DFT results

r²SCAN gives Cu10Te4S13 [Cm] a mean atomic volume of 20.2 A^3/atom.

HSEsol gives silver tetrabromomercurate [I-4] a mean atomic volume of 31.0 A^3/atom.

r2SCAN+rVV10 predicts that ordered Cs0.5Rb0.5CrCl3 [P4/mmm] has a mean atomic volume of 24.6 A^3/atom.

HSE06+D3 gives CuInGeSe4 [I-4] a mean atomic volume of 23.5 A^3/atom.